Relaxed structures from a DFT study of W(NtBu)2(NMe2)2 adsorbed on hydroxylated bixbyite In2O3(111), with 3.4 bridging OH per nm²

They can include metastable forms and reference structures, such as a clean host or a free molecule. Learned potentials proposed many of the starting structures, and made any amorphous part.

A slab (C12H42In48N4O78W), relaxed in r2SCAN+rVV10 with the first 49 atoms held:
185
Lattice="14.3236 0 0 -7.1618 12.4046 0 0 0 35" pbc="T T F"
H 4.276 0.312 5.001
H 11.913 3.546 5
H 5.291 8.563 5
H 0.086 6.326 5.257
H -1.729 9.163 5.256
H 1.632 9.319 5.257
O 4.125 0.157 5.938
O 12.12 3.493 5.937
O 5.232 8.755 5.94
O -0.043 6.332 6.211
O 1.694 9.202 6.211
O -1.659 9.272 6.21
O 3.449 5.996 6.622
O -3.696 6.417 6.621
O 0.241 12.394 6.621
O 8.838 3.029 6.812
O 5.363 3.233 6.812
O 7.277 6.14 6.812
O 10.528 0.131 6.859
O 2.008 3.218 6.858
O 8.942 9.053 6.859
In -1.904 5.331 7.169
In 3.492 8.091 7.17
In -1.595 11.385 7.169
In 3.666 1.933 7.328
In 7.031 1.986 7.265
In 10.812 2.209 7.328
In 9.084 5.096 7.264
In 5.364 5.319 7.264
In 7 8.26 7.328
In -0.003 8.269 7.389
In 1.7 5.216 7.525
In -3.497 8.32 7.525
In 1.79 11.269 7.525
In 0.347 2.245 7.673
In -5.394 10.978 7.673
In 5.04 11.583 7.672
O 1.87 0.644 7.817
O 12.826 1.298 7.816
O 6.782 10.46 7.818
O -0.257 4.351 8.133
O 3.517 10.007 8.134
O -3.268 10.448 8.133
O 5.279 0.783 8.196
O 11.002 4.181 8.196
O 5.197 7.437 8.195
O -1.653 7.294 8.305
O 1.667 7.327 8.305
O -0.021 10.185 8.306
O 7.337 2.224 9.333
O 5.466 4.938 9.317
O 8.724 5.201 9.331
O 10.55 1.837 9.549
O 3.48 2.345 9.514
O 7.445 8.213 9.526
O 1.942 4.883 9.681
O -3.912 8.273 9.685
O 1.957 11.643 9.721
O 0.296 2.02 9.845
O -5.557 11.142 9.838
O 5.249 11.647 9.854
In 2.06 0.872 10.156
In 5.412 1.295 10.189
In 12.543 1.342 10.172
In 10.505 4.04 10.205
In 5.568 7.08 10.205
In 6.884 10.189 10.155
In 0.012 4.146 10.301
In -3.582 10.334 10.299
In 7.164 4.122 10.352
In 3.823 4.22 10.433
In -2.063 7.391 10.448
In 3.556 10.339 10.366
In 8.78 1.186 10.527
In 1.797 6.934 10.454
In 8.902 6.981 10.459
In 0.283 10.462 10.481
O -1.613 9.537 10.747
O -0.287 6.26 10.765
O 1.904 9.011 10.828
O -1.915 3.396 10.922
O 5.189 9.058 10.944
O -3.259 12.389 10.942
O 6.878 0.068 11.119
O 10.84 5.918 11.132
O 3.775 6.398 11.092
O 5.606 3.037 11.37
O 8.885 3.299 11.374
O 6.994 6.023 11.373
O 12.66 0.948 12.319
O 1.652 0.985 12.298
O 7.219 10.476 12.279
O 3.328 4.052 12.434
O 0.285 3.957 12.482
O 9.028 7.48 12.459
O -3.884 10.197 12.468
O 9.101 0.825 12.614
O 3.541 10.676 12.587
O 1.514 6.921 12.807
O -1.876 7.626 12.771
O 0.322 10.182 12.764
In -0.348 6.049 12.937
In -1.787 9.69 12.927
In -1.651 3.091 13.073
In 2.088 9.014 13.085
In 5.369 9.438 13.097
In -3.705 12.344 13.1
In -7.147 12.394 13.196
In 7.162 0.145 13.255
In 3.528 6.021 13.286
In -3.662 6.352 13.322
In 8.957 3.002 13.447
In 5.201 3.19 13.435
In 7.279 6.303 13.443
In 8.759 9.297 13.444
In 1.897 2.923 13.462
In 10.896 0.234 13.555
O 3.888 8.061 13.662
O -1.982 5.085 13.789
O -1.831 11.619 13.773
O 7.022 2.195 13.9
O 10.916 2.391 13.926
O 8.956 5.076 13.91
O 5.48 5.235 13.903
O 3.678 1.833 14.039
O 6.931 8.312 14.044
H 0.93 10.755 14.297
O 5.534 11.408 14.311
O 0.046 1.934 14.396
O -5.477 11.409 14.389
O 2.244 4.718 14.72
O -4.081 8.148 14.689
O 1.294 11.504 14.811
H -0.436 8.247 15.092
H 5.397 11.112 15.224
H -5.435 11.519 15.344
H -0.084 1.933 15.351
N 1.504 9.023 15.494
H -0.411 9.991 15.478
H 2.551 4.604 15.624
H 1.424 6.91 15.575
H -4.237 7.992 15.625
H 8.448 1.156 15.692
C 0.044 9.025 15.705
H 3.035 7.622 15.777
N 10.387 0.29 15.962
H 9.773 2.31 16
C 1.986 7.739 16.022
H 6.806 9.64 15.97
H 5.286 7.647 16.087
C 9.367 1.324 16.245
W 2.503 10.73 16.331
H 11.866 1.722 16.388
N 4.124 9.993 16.54
H 12.404 0.036 16.579
C 11.571 0.718 16.719
H -0.188 8.793 16.752
C 6.551 9.936 16.99
H 1.854 7.688 17.112
C 5.187 7.877 17.149
H 6.604 11.022 17.099
H 9.12 1.319 17.314
C 5.162 9.396 17.37
H 4.282 7.414 17.541
H 6.044 7.451 17.677
H 7.299 9.503 17.66
H 11.355 0.764 17.795
N 1.715 10.875 17.875
H -0.902 11.088 18.267
H 7.016 0.26 18.516
C 4.888 9.705 18.843
C -0.283 11.673 18.95
H 4.912 10.784 19.016
H 0.246 8.984 19.082
H 3.9 9.338 19.123
C 1.074 10.988 19.156
H 5.636 9.231 19.483
H 9.276 0.415 19.667
C 0.867 9.588 19.745
H 1.822 9.08 19.881
H -0.808 11.775 19.902
C 1.949 11.828 20.091
H 2.917 11.35 20.244
H 0.371 9.659 20.715
H 1.459 11.944 21.06

A slab (C12H42In48N4O78W), relaxed in r2SCAN+rVV10 with the first 49 atoms held:
185
Lattice="14.3236 0 0 -7.1618 12.4046 0 0 0 35" pbc="T T F"
H 4.276 0.312 5.001
H 11.913 3.546 5
H 5.291 8.563 5
H 0.086 6.326 5.257
H -1.729 9.163 5.256
H 1.632 9.319 5.257
O 4.125 0.157 5.938
O 12.12 3.493 5.937
O 5.232 8.755 5.94
O -0.043 6.332 6.211
O 1.694 9.202 6.211
O -1.659 9.272 6.21
O 3.449 5.996 6.622
O -3.696 6.417 6.621
O 0.241 12.394 6.621
O 8.838 3.029 6.812
O 5.363 3.233 6.812
O 7.277 6.14 6.812
O 10.528 0.131 6.859
O 2.008 3.218 6.858
O 8.942 9.053 6.859
In -1.904 5.331 7.169
In 3.492 8.091 7.17
In -1.595 11.385 7.169
In 3.666 1.933 7.328
In 7.031 1.986 7.265
In 10.812 2.209 7.328
In 9.084 5.096 7.264
In 5.364 5.319 7.264
In 7 8.26 7.328
In -0.003 8.269 7.389
In 1.7 5.216 7.525
In -3.497 8.32 7.525
In 1.79 11.269 7.525
In 0.347 2.245 7.673
In -5.394 10.978 7.673
In 5.04 11.583 7.672
O 1.87 0.644 7.817
O 12.826 1.298 7.816
O 6.782 10.46 7.818
O -0.257 4.351 8.133
O 3.517 10.007 8.134
O -3.268 10.448 8.133
O 5.279 0.783 8.196
O 11.002 4.181 8.196
O 5.197 7.437 8.195
O -1.653 7.294 8.305
O 1.667 7.327 8.305
O -0.021 10.185 8.306
O 5.48 4.931 9.308
O 8.728 5.177 9.335
O 7.342 2.186 9.351
O 3.465 2.344 9.494
O 7.474 8.199 9.507
O 10.544 1.827 9.551
O 1.917 4.908 9.684
O -3.872 8.287 9.705
O 1.958 11.655 9.697
O 0.286 2.026 9.84
O -5.552 11.126 9.838
O 5.245 11.641 9.84
In 2.048 0.869 10.129
In 6.885 10.181 10.132
In 5.417 1.269 10.201
In 12.539 1.335 10.162
In 10.515 4.034 10.207
In 5.589 7.052 10.191
In -0.001 4.15 10.312
In -3.562 10.325 10.343
In 3.545 10.306 10.344
In 7.17 4.094 10.366
In 3.804 4.229 10.392
In 8.92 6.969 10.442
In 0.248 10.518 10.391
In 1.769 6.98 10.494
In -2.045 7.416 10.485
In 8.783 1.174 10.568
O -0.306 6.264 10.78
O -1.925 3.377 10.95
O 5.206 9.028 10.881
O -1.546 9.559 10.903
O -3.281 12.384 10.91
O 3.763 6.425 11.045
O 1.765 9.106 10.965
O 10.857 5.923 11.125
O 6.882 0.02 11.186
O 5.56 3.04 11.317
O 8.917 3.27 11.39
O 7.001 5.995 11.367
O 12.639 0.926 12.303
O 1.618 0.992 12.268
O 7.198 10.476 12.267
O 3.303 4.081 12.394
O 9.016 7.46 12.432
O 0.262 3.957 12.492
O -3.889 10.166 12.492
O 3.649 10.64 12.464
O 9.067 0.761 12.657
O 1.523 6.939 12.761
O -1.861 7.638 12.847
In -0.342 6.043 12.961
In 5.408 9.399 13.042
In -1.687 3.047 13.11
In -1.75 9.7 13.129
In -3.775 12.359 13.059
In 3.522 6.053 13.239
In 2.113 9.093 13.247
In 7.158 12.396 13.183
In 10.654 6.338 13.316
In 7.131 0.173 13.395
In 1.883 2.949 13.445
In 5.158 3.231 13.381
In 7.285 6.285 13.437
In 8.749 9.277 13.425
In 10.886 0.108 13.464
In 8.992 2.977 13.473
O 3.919 8.077 13.613
O 0.372 10.292 13.643
O 7.003 2.323 13.741
O -1.929 11.692 13.668
O -2.003 5.05 13.772
O 8.972 5.056 13.906
O 5.458 5.266 13.869
O 3.644 1.862 14.011
O 10.908 2.23 14.037
O 6.942 8.301 14.037
O 0.022 1.944 14.382
O -5.512 11.422 14.372
O 5.561 11.44 14.397
O 2.276 4.733 14.709
O -4.173 8.063 14.683
O 2.637 11.225 14.977
H -0.276 7.677 15.074
H -0.114 1.951 15.336
H 1.113 6.542 15.265
H 5.703 11.31 15.34
H -5.401 11.549 15.32
N 1.583 8.6 15.476
H 2.623 4.596 15.596
C 0.651 7.472 15.614
H -4.4 7.87 15.597
N 7.405 0.159 15.657
H 9.383 0.952 15.69
H 3.23 11.141 15.731
H 5.311 0.019 15.831
H -3.565 10.082 15.751
H 8.072 2.136 15.925
H 3.228 7.324 15.881
W 0.68 10.485 15.948
H 5.958 1.655 16.019
C 8.408 1.115 16.139
C 6.126 0.597 16.249
H -2.354 7.701 16.234
H 3.537 9.022 16.177
C 2.775 8.248 16.253
N -0.991 9.935 16.264
H 0.377 7.326 16.666
C -3.339 10.321 16.79
H -3.247 11.402 16.898
H 8.522 1.032 17.225
C -2.253 8.101 17.242
C -2.038 9.622 17.214
H 6.153 0.482 17.34
H 2.507 8.104 17.305
H -4.168 9.981 17.419
N 1.404 10.683 17.538
H -1.411 7.608 17.73
H -3.156 7.864 17.812
H 10.549 0.049 17.896
H 4.066 10.807 17.859
C 3.485 11.519 18.452
C -1.668 10.08 18.626
H -1.54 11.162 18.659
C 2.101 10.929 18.77
H -0.735 9.614 18.941
H 8.273 0.44 19.109
H 2.971 8.951 19.063
H -2.456 9.801 19.331
H 4.039 11.72 19.372
C 2.284 9.629 19.567
C 1.307 11.915 19.641
H 1.329 9.12 19.7
H 0.352 11.481 19.935
H 1.874 12.148 20.545
H 2.694 9.858 20.553

A slab (C12H42In48N4O78W), relaxed in r2SCAN+rVV10 with the first 49 atoms held:
185
Lattice="14.3236 0 0 -7.1618 12.4046 0 0 0 35" pbc="T T F"
H 4.276 0.312 5.001
H 11.913 3.546 5
H 5.291 8.563 5
H 0.086 6.326 5.257
H -1.729 9.163 5.256
H 1.632 9.319 5.257
O 4.125 0.157 5.938
O 12.12 3.493 5.937
O 5.232 8.755 5.94
O -0.043 6.332 6.211
O 1.694 9.202 6.211
O -1.659 9.272 6.21
O 3.449 5.996 6.622
O -3.696 6.417 6.621
O 0.241 12.394 6.621
O 8.838 3.029 6.812
O 5.363 3.233 6.812
O 7.277 6.14 6.812
O 10.528 0.131 6.859
O 2.008 3.218 6.858
O 8.942 9.053 6.859
In -1.904 5.331 7.169
In 3.492 8.091 7.17
In -1.595 11.385 7.169
In 3.666 1.933 7.328
In 7.031 1.986 7.265
In 10.812 2.209 7.328
In 9.084 5.096 7.264
In 5.364 5.319 7.264
In 7 8.26 7.328
In -0.003 8.269 7.389
In 1.7 5.216 7.525
In -3.497 8.32 7.525
In 1.79 11.269 7.525
In 0.347 2.245 7.673
In -5.394 10.978 7.673
In 5.04 11.583 7.672
O 1.87 0.644 7.817
O 12.826 1.298 7.816
O 6.782 10.46 7.818
O -0.257 4.351 8.133
O 3.517 10.007 8.134
O -3.268 10.448 8.133
O 5.279 0.783 8.196
O 11.002 4.181 8.196
O 5.197 7.437 8.195
O -1.653 7.294 8.305
O 1.667 7.327 8.305
O -0.021 10.185 8.306
O 7.315 2.244 9.329
O 5.447 4.946 9.329
O 8.722 5.214 9.329
O 10.55 1.845 9.525
O 3.482 2.342 9.525
O 7.447 8.213 9.525
O 1.942 4.884 9.687
O -3.906 8.28 9.693
O 1.956 11.646 9.691
O 0.293 2.02 9.848
O -5.557 11.136 9.845
O 5.258 11.644 9.842
In 2.062 0.868 10.164
In 5.418 1.281 10.205
In 12.535 1.344 10.166
In 10.507 4.049 10.209
In 5.561 7.069 10.206
In 6.883 10.182 10.164
In 0.002 4.14 10.311
In -3.581 10.332 10.315
In 3.571 10.336 10.313
In 7.163 4.136 10.361
In 8.762 1.199 10.466
In 3.815 4.216 10.464
In 1.785 6.927 10.454
In 8.901 6.989 10.467
In -2.058 7.395 10.456
In 0.264 10.489 10.457
O -0.292 6.257 10.771
O 1.885 9.026 10.777
O -1.607 9.533 10.782
O 5.184 9.033 10.945
O -3.254 12.377 10.944
O -1.93 3.386 10.953
O 6.878 0.049 11.139
O 10.842 5.932 11.138
O 3.761 6.422 11.134
O 5.603 3.043 11.37
O 8.888 3.331 11.377
O 6.992 6.031 11.379
O 12.631 0.927 12.296
O 1.671 0.96 12.301
O 7.175 10.473 12.295
O 9.133 0.851 12.471
O 0.281 3.966 12.477
O 3.323 4.068 12.468
O 9.02 7.491 12.47
O -3.883 10.207 12.504
O 3.598 10.662 12.488
O 1.49 6.98 12.814
O -1.862 7.622 12.808
O 0.366 10.207 12.817
In -0.349 6.031 12.951
In 2.108 9.088 12.956
In -1.769 9.689 12.962
In -1.666 3.038 13.114
In 5.359 9.417 13.106
In -3.678 12.339 13.108
In 7.16 12.402 13.2
In 7.331 0.005 13.33
In 3.495 6.052 13.327
In 10.656 6.342 13.328
In 8.968 2.951 13.448
In 5.24 3.174 13.436
In 7.286 6.29 13.45
In 10.842 0.173 13.464
In 1.883 2.919 13.467
In 8.744 9.305 13.472
O -1.998 5.046 13.79
O 3.786 8.141 13.779
O -1.787 11.616 13.793
O 7.052 2.122 13.903
O 8.96 5.048 13.898
O 5.469 5.238 13.903
O 3.691 1.841 14.03
O 10.898 2.27 14.05
O 6.908 8.299 14.052
O 0.027 1.939 14.327
O -5.56 11.379 14.424
O 5.462 11.449 14.384
O 2.19 4.773 14.721
O -4.098 8.109 14.698
O 1.932 11.908 14.709
H -0.102 1.871 15.317
H 5.596 11.334 15.332
H -5.685 11.474 15.383
H 2.44 4.718 15.647
H -4.216 7.948 15.638
H 1.874 12.097 15.649
H 4.296 0.735 15.935
H 11.871 1.926 16.228
H 6.566 9.567 16.166
H -1.022 3.869 16.363
H -3.837 11.779 16.536
H 3.782 2.998 16.659
H -5.3 9.421 16.659
C 3.768 0.331 16.804
H 12.412 0.385 16.942
C 12.452 1.47 17.041
N -0.481 1.929 16.992
H 0.599 3.744 17.039
C -0.426 3.383 17.147
N 2.745 1.276 17.241
C 6.336 9.659 17.231
H 5.458 10.295 17.374
H 4.493 0.16 17.612
C 3.343 2.562 17.566
H 6.083 8.657 17.584
N -6.519 11.567 17.563
C 8.774 9.366 17.721
W 0.961 0.875 17.911
H 11.982 1.738 17.997
H 2.6 3.257 17.966
H 8.591 8.32 17.978
C 7.532 10.216 18.011
H -0.813 3.701 18.124
H 4.138 2.45 18.314
H -4.694 9.728 18.294
C 7.232 10.209 19.51
N 0.862 1.289 19.616
H 6.367 10.838 19.729
H 7.024 9.192 19.85
H 8.086 10.599 20.064
H 0.864 3.758 20.584
H -1.231 2.348 20.891
H 2.457 3.035 20.872
C 0.812 1.631 21.008
C 1.412 3.031 21.188
H 13.236 0.636 21.318
H 2.646 0.566 21.455
C -0.651 1.625 21.467
H -5.987 12.029 21.747
C 1.62 0.616 21.823
H 1.364 3.341 22.235
H -0.724 1.882 22.526
H 1.64 0.906 22.877

The free adsorbate (C12H30N4W), relaxed in r2SCAN+rVV10:
47
C12H30N4W
W -0.194 0.215 -0.711
C 2.342 -2.667 0.165
C 2.466 -1.148 0.331
C 3.775 -0.658 -0.299
C 2.436 -0.782 1.818
N 1.37 -0.522 -0.352
H 2.355 -2.935 -0.892
H 1.402 -3.015 0.596
H 3.169 -3.178 0.664
H 3.863 0.425 -0.194
H 4.635 -1.126 0.185
H 3.799 -0.904 -1.362
H 1.504 -1.128 2.269
H 2.495 0.301 1.94
H 3.273 -1.242 2.348
C -0.886 1.328 2.897
C -1.827 0.54 1.98
C -1.994 -0.891 2.503
C -3.193 1.234 1.918
N -1.277 0.497 0.654
H 0.089 0.841 2.943
H -0.747 2.34 2.512
H -1.296 1.392 3.907
H -2.648 -1.46 1.841
H -1.026 -1.392 2.54
H -2.428 -0.889 3.506
H -3.083 2.25 1.534
H -3.646 1.284 2.91
H -3.867 0.688 1.255
C -0.752 3.07 -1.526
N 0.177 1.957 -1.543
C 1.404 2.291 -2.24
H -1.048 3.353 -2.545
H -1.65 2.811 -0.967
H -0.294 3.953 -1.058
H 1.206 2.539 -3.292
H 2.101 1.456 -2.208
H 1.886 3.166 -1.782
C -0.457 -1.849 -2.892
N -1.138 -1.005 -1.928
C -2.576 -1.186 -1.979
H 0.622 -1.724 -2.818
H -0.763 -1.603 -3.918
H -0.696 -2.908 -2.721
H -3.064 -0.576 -1.223
H -2.84 -2.239 -1.805
H -2.975 -0.907 -2.964
